Calculated properties

formula, symmetry, case, functional, remark, result
Zn6PrLaSi4, "P6/mmm, no. 191", -, PW91, "doubtful: the run may have ended in a false, metastable or unconverged electronic or spin state", electronic density of states near the Fermi level (within about 0.4 eV) 0.481 states/eV per atom; near-E_F spin polarization 9.64 %; max. atomic spin moment m_s 2.605 Bohr magnetons
TiMoSi4, P2/c, "neutral Ti vacancy, 24-atom cell", PBEsol, -, electronic density of states near the Fermi level (within about 0.4 eV) 0.364 states/eV per atom
palladium monotelluride (PdTe), "P42/m, no. 84", "neutral palladium self-interstitial (Pd_i), 32-atom cell", PBEsol, -, electronic density of states near the Fermi level (within about 0.4 eV) 0.391 states/eV per atom
Pt4S2Se5Te, Cm, "As substituting for S (site 1 of 2), 16.7% As", PBE+D3(BJ), -, electronic density of states near the Fermi level (within about 0.4 eV) 0.263 states/eV per atom
GaNi6Si, "P4/mmm, no. 123", "platinum-for-nickel substitution (PtNi) (next to 8 Ni and 4 Si), 4.17% Pt", RPBE, doubtful, electronic density of states near the Fermi level (within about 0.4 eV) 0.706 states/eV per atom; near-E_F spin polarization -25.63 %
molybdenum diphosphide (MoP2), "Cmc21, no. 36", "silicon-for-phosphorus substitution (SiP) (4-fold site), 1 in 24", LDA, -, electronic density of states near the Fermi level (within about 0.4 eV) 0.210 states/eV per atom
Ga3P2Sb, "P3m1, no. 156", -, PBE, -, electronic density of states near the Fermi level (within about 0.4 eV) 0.052 states/eV per atom
NbTiSiGe, "Cm, no. 8", -, r2SCAN+SOC, -, electronic density of states near the Fermi level (within about 0.4 eV) 0.437 states/eV per atom
gamma-titanium aluminide, "P4/mmm, no. 123", "tungsten-for-titanium substitution (WTi), 1 in 16", PBE, -, electronic density of states near the Fermi level (within about 0.4 eV) 0.823 states/eV per atom
Ti2TaSi3C6, "P3m1, no. 156", -, PBE, doubtful, electronic density of states near the Fermi level (within about 0.4 eV) 0.182 states/eV per atom
NbSn2TiS8, "P3m1, no. 156", -, PBE+D3(BJ), -, electronic density of states near the Fermi level (within about 0.4 eV) 0.236 states/eV per atom
Si9C, "R3m, no. 160", -, r2SCAN, -, electronic density of states near the Fermi level (within about 0.4 eV) 0.047 states/eV per atom